DFT results

The vacancy–gallium complex (V_N–Ga_Al) in aluminum nitride (charge +2, spin 1/2, about Cs symmetry, nucleus: N with 4 Al at 1.84 to 1.92 Å, 3.71 Å from the atom with the most spin, mean of 2 alike) was studied in r2SCAN on HSE06 geometries (remark: in a test radical the isotropic part was over 25% off the all-electron value), where its isotropic ¹⁴N hyperfine coupling a equals 5.57 MHz and its axial ¹⁴N hyperfine coupling b (A∥ = a + 2b) equals 1.73 MHz.
F on N's site next to Li on Ga's site in wurtzite GaN (P63mc) (charge +1, spin 1/2, about Cs symmetry, nucleus: N with 4 Ga at 1.95 to 1.96 Å, 3.0 Å from the atom with the most spin, mean of 2 alike) was studied in r2SCAN on HSE06 geometries (remark: in a test radical the isotropic part was over 25% off the all-electron value), where its isotropic ¹⁴N hyperfine coupling a equals 4.41 MHz and its axial ¹⁴N hyperfine coupling b (A∥ = a + 2b) equals 2.83 MHz.